DFT results

vacuum-separated Hf0.5Zr0.5O2 (111) slab containing 5 cation planes and constructed from the non-centrosymmetric orthorhombic structure (space group Pca2_1), c as the polar axis, Hf layers alternating with Zr layers, each surface carrying 1 adsorbed HF per 45 Å²; one-shot HSE06 on r2SCAN+rVV10 orbitals and geometries (remark: not checked against measurements; sensitive to the arrangement of H; the k-mesh can miss a band edge); bulk-referenced electron affinity (positive polarization face): 2.10 eV; bulk-based EA of the negatively polarized surface: 3.60 eV
free-standing ZrO2 slab (parent phase: monoclinic P21/c, orientation: (100), cation layers: 6), biaxially strained by -3%, no adsorbates; HSE06 on r2SCAN+rVV10 geometries (remark: not checked against measurements; the k-mesh can miss a band edge); EA (bulk band edge, mean of both faces): 2.88 eV
free-standing HfO2 slab (parent phase: monoclinic P21/c, orientation: (-101), cation layers: 7), adsorbate-free; r2SCAN+rVV10 (remark: not checked against measurements; the k-mesh can miss a band edge); EA (bulk band edge, mean of both faces): 2.51 eV